rock salt CdS in Fm-3m, (110)-plane biaxial strain: -1%
functional: LDA
E_strain: 1.738 meV per atom
average in-plane stress (σxx + σyy)/2 (tensile > 0): -1.464 GPa

BaCaBeSb2 in Cmc21, (100)-plane biaxial strain: -1.6%
functional: r²SCAN
E_strain: 3.594 meV per atom
average in-plane stress (σxx + σyy)/2 (tensile > 0): -1.220 GPa

beta-TeO3, (0001)-plane biaxial strain: -1%
functional: LDA
E_strain: 1.078 meV per atom
average in-plane stress (σxx + σyy)/2 (tensile > 0): -1.513 GPa

Li3NbS3Te in R3m, (0001)-plane biaxial strain: -2%
functional: r²SCAN
E_strain: 1.248 meV per atom
average in-plane stress (σxx + σyy)/2 (tensile > 0): -0.341 GPa

half-Heusler TiCoSb in F-43m, (001)-plane biaxial strain: +2.4%
functional: LDA
E_strain: 17.22 meV per atom
average in-plane stress (σxx + σyy)/2 (tensile > 0): 7.422 GPa

Fr2RbH3 in I4/mmm, -3% equibiaxial strain in (100), other strain components zero
functional: SG4
E_strain: 4.711 meV per atom
average in-plane stress (σxx + σyy)/2 (tensile > 0): -0.810 GPa

Cs2OsO2F4 in C2/m, +2.4% strain along the [001] axis, no transverse cell relaxation
functional: r²SCAN
E_strain: 0.982 meV per atom
σ (uniaxial, tension positive): 0.663 GPa

MnP-type NiGe, under uniaxial strain of +3% in the [010] direction
functional: r²SCAN
remark: doubtful
E_strain: 4.035 meV per atom